## adsorbed Rh cluster of size n = 6 on Ir(111), lowest form found, unreacted with the surface
r2SCAN+rVV10 results
remark: this method missed its lab check; a larger cell may hold a lower, longer shape
energy gain per atom on clustering of isolated adatoms (positive if clustering is favourable): 0.69 eV
E_detach (one atom to an isolated adatom): 1.04 eV
formation energy per atom relative to the bulk metal: 0.61 eV
binding energy per atom relative to free atoms (positive = bound): 5.18 eV
energy required to break up into separate 4- and 2-atom clusters on the surface: 1.47 eV
energy required to break up into separate 3- and 3-atom clusters on the surface: 1.21 eV